NiPd7B4 in Cm / DFT (r2SCAN) / mean distance from Pd to its 3 nearest neighbours 2.118 Å / mean distance from Ni to its 3 nearest neighbours 1.995 Å
alpha-TiAu, Li substituting for Ti (Li_Ti), 1 of 16 replaced / DFT (r2SCAN) / substitution energy 1.29 eV
Ca2Zr3O8 in C2/m, (100) surface, 15.7 Å film / SevenNet-l3i5 (machine-learned potential) / surface energy 0.64 J/m2
Li2PdBr6 in P-31m, sheet, 4 layers / TASK / ionization energy 7.50 eV
cubic TaNbMoRh in F-43m / MS-B86bl / density of states within about 0.4 eV of the Fermi level 0.876 states/eV per atom
ScMnPt2 in I4/mmm, (100) surface, 6.1 Å film / vdW-DF / work function 3.69 eV
α-Zn3P2 in P42/nmc, Co substituting for Zn (site 2 of 3), 1 in 24 / DFT (r2SCAN) / net spin moment of the cell 3 μB / largest spin moment on one atom 2.109 μB
HfZrN2 in Pmmn / DFT-PBEsol / density of states within about 0.2 eV of the Fermi level 0.304 states/eV per atom / shear modulus (Hill average) 170.1 GPa / Young's modulus (Hill average) 424.2 GPa / Poisson's ratio (Hill average) 0.247 / longitudinal speed of sound in a polycrystal 6.883 km/s / transverse speed of sound in a polycrystal 3.990 km/s
orthorhombic MgY2O4 in Imma, neutral Mg on the Y site (Mg_Y) (6-fold site), 28 atoms per supercell / DFT-PBEsol (remark: doubtful: the moment doesn't fit the electron count, so bands are partly filled on this k-mesh) / net spin moment of the cell 0.863 μB / largest spin moment on one atom 0.084 μB
tetragonal MnRh2S4 in I41/amd / BEEF-vdW / theoretical widest gap near the Fermi level 0.638 eV / theoretical gap between filled and empty levels 0.638 eV
trigonal TiV3C2Ge2 in P3m1, neutral missing vanadium atom (Va_V) (site 3 of 3), 32-atom supercell, elemental reference states / hybrid DFT (HSE06) (remark: doubtful: it includes the strain energy of another functional's geometry) / formation energy 3.51 eV
hexagonal Au2Sn3 in P63/mmc / hybrid DFT (HSE06) / theoretical band gap 0.00 eV
monoclinic Pb4S2SeTe in C2, neutral S on the Se site (S_Se), 32 atoms per supercell / DFT (r2SCAN) / theoretical widest gap near the Fermi level 0.751 eV / theoretical gap between filled and empty levels 0.751 eV
Sc4In2O in I4/mmm / DFT (r2SCAN) / theoretical band gap 0.00 eV
orthorhombic V2RhPt3 in Pmm2 / hybrid DFT (HSE06) / density of states within about 0.2 eV of the Fermi level 0.555 states/eV per atom
hexagonal ScNbC2 in P63/mmc, W substituting for Sc (W_Sc), 1 of 8 replaced / BLYP / density of states within about 0.4 eV of the Fermi level 0.363 states/eV per atom
monoclinic Sr2ScTaO6 in C2/m, Nb substituting for Ta (Nb_Ta), 1 of 4 replaced / DD-r2SCANH / theoretical widest gap near the Fermi level 5.754 eV / theoretical gap between filled and empty levels 5.754 eV
trigonal GaAl4BN6 in P3, neutral missing B atom (V_B), 72 atoms per supercell / HISS / theoretical widest gap near the Fermi level 2.806 eV / theoretical gap between filled and empty levels 1.838 eV / net spin moment of the cell 3 μB / largest spin moment on one atom 0.594 μB
wolframite-type gallium tantalate / SevenNet-0+D3(BJ) (machine-learned potential) / volume 10.8 Å³/atom
half-Heusler MgPdSb in F-43m / DFT (r2SCAN) / density of states within about 0.2 eV of the Fermi level 0.397 states/eV per atom / mean Fermi velocity 8.455 10⁵ m/s
hexagonal Zn4S3Se in P63mc / DFT-PBEsol / theoretical widest gap near the Fermi level 1.530 eV / theoretical gap between filled and empty levels 1.530 eV
MoSi2-type Ti2Pd in I4/mmm, La substituting for Ti, 1 in 18 / SevenNet-0 (machine-learned potential) / substitution energy 1.30 eV
rhombohedral IrCo2NiGa4 in R-3m / DFT-PBEsol / lowest optical phonon at the zone centre (negative if imaginary) 79.76 cm⁻¹
LiMnO4 in Cmcm, neutral Li interstitial, 48-atom cell / hybrid DFT (HSE06) / theoretical widest gap near the Fermi level 2.525 eV / theoretical gap between filled and empty levels 0.000 eV